Rh5Fe (P4/mmm), at 5 GPa; rMS-RPBEl (remark: not the ground state); electronic density of states near the Fermi level (within about 0.2 eV) 1.150 states/eV per atom; DOS spin polarization near EF 2.73 %; largest local magnetic moment (spin contribution) 2.712 μ_B
CuMn5Pt6 (C2/m, No. 12); HSE06 (remark: not the ground state); electronic density of states near the Fermi level (within about 0.4 eV) 0.316 states/eV per atom; DOS spin polarization near EF -18.89 %; largest local magnetic moment (spin contribution) 4.320 μ_B